Computed values

crystal  space group  theory  result
intermetallic La6RhPd3  P21/c, no. 14  r²SCAN  mean Bader charge (La) 1.20 e; mean Bader charge (Rh) -1.85 e; mean Bader charge (Pd) -1.77 e
Sc3MnNi8  R3m  r²SCAN  resistivity times mean free path along worst axis 16.0 ×10⁻¹⁶ Ω m²; spin polarisation of current -12 %
iron cobalt arsenide Fe3CoAs4  Pm, no. 6  r²SCAN  nearest neighbours (Fe–As) 2.34 Å; nearest neighbours (Co–As) 2.35 Å
Mg4IrPt2  R-3m  r²SCAN  plasma frequency 4.30 eV; rms Fermi velocity 6.93 ×10⁵ m/s; resistivity times mean free path 19.4 ×10⁻¹⁶ Ω m²; lowest plasma frequency 4.23 eV; highest plasma frequency 4.33 eV; resistivity times mean free path along best axis 19.2 ×10⁻¹⁶ Ω m²
lead tin tungsten oxide Pb4Sn3WO13  R3m, no. 160  r²SCAN  volume 14.3 Å³/atom
barium indium telluride Ba4InTe5  I4, no. 79  r2SCAN+rVV10 shifted to the HSE06 gap  refractive index at 589 nm (across c) 2.73; refractive index at 589 nm (along c) 2.36
La4C2Se  R-3m  r2SCAN+rVV10  states at the Fermi level per eV per atom of its element (La 5d) 0.67; states at the Fermi level per eV per atom of its element (La 4f) 0.055; states at the Fermi level per eV per atom of its element (C 2p) 0.14; states at the Fermi level per eV per atom of its element (Se 4p) 0.077
calcium gallium arsenide Ca3GaAs3  Pnma, no. 62  r²SCAN  elastic constant (C11) 82.5 GPa; elastic constant (C12) 32.3 GPa; elastic constant (C13) 29.1 GPa; elastic constant (C22) 111 GPa; elastic constant (C23) 27.3 GPa; elastic constant (C33) 80.6 GPa
Li14P2O3N6  P-3, no. 147  r²SCAN  bulk modulus 89 GPa
palladium copper telluride Pd9Cu2Te  P4/mmm, no. 123  r²SCAN  energy of formation -0.10 eV/atom
C6H8F5NS  P-1, no. 2  r2SCAN+rVV10  mean electron mass 6.00 m_e
intermetallic ScAgSn  F-43m, no. 216  r²SCAN  sunlight absorbed by an opaque piece 51 %; daylight through a 10 nm film 20 %; mean interband ε2 from 800 to 2500 nm 10
intermetallic Hf2PdGa  Amm2, no. 38  r²SCAN  absorption of a small sphere in water (400 to 700 nm) 18 μm²/μm³; absorption of a small sphere in water (700 to 1350 nm) 5.6 μm²/μm³
Ca4N2HBr  R-3m, no. 166  r²SCAN  distance to the next valence band 0.00 eV
cesium rubidium zinc fluoride Cs2RbZnF6  Fm-3m, no. 225  r²SCAN  mean Bader basin volume (Cs) 34.8 Å³; mean Bader basin volume (Rb) 22.8 Å³; mean Bader basin volume (Zn) 7.4 Å³; mean Bader basin volume (F) 15.5 Å³
intermetallic La6MgGa  I4/mmm, no. 139  r²SCAN  volume 33.8 Å³/atom